PBEsol on HSE06 geometries gives Sc on the Ga site complexed with Ca on the Ga site in alpha-gallium(III) nitride (charge +1, spin 1, about Cs symmetry, nucleus: Ga with 4 N at 1.92 to 1.96 Å, 1.96 Å from the atom with the most spin, mean of 2 alike) a ⁶⁹Ga quadrupole coupling constant of 13.8 MHz and a Voronoi atomic spin population ρ of -0.001 electrons.